* elementary step *H2O + *O → 2 *OH over Rh(100): RPBE//rev-vdW-DF2 (remark: the saddle is mainly another motion than the bond's breaking; the top lies below the separated reactants or products) activation energy Ea (reference: reactants adsorbed separately) -0.02 eV